Crystal & System & Method & Remark & Binding energy (positive if bound) relative to 2 separate atoms of interstitial H 6.8 Å into the 4H-SiC (Fermi level at the CBM of 4H-SiC) [eV] \\
\hline
Si vacancy with added 2 H near the interface of nitrided SiO2 on 4H-SiC(11-20) & distance 2.2 Å from interface 1 into 4H-SiC & HSE06 & one site in one model; a nearby site is lower; a lower state of another sort isn't counted; not checked against measurements & 6.08 \\